Computed values

Calculations on GaBAsSb (space group R3m) (biaxially strained by +2.4% in the (0001) plane) with GGA-PBEsol yield a V/N of 21.1 Å3/atom.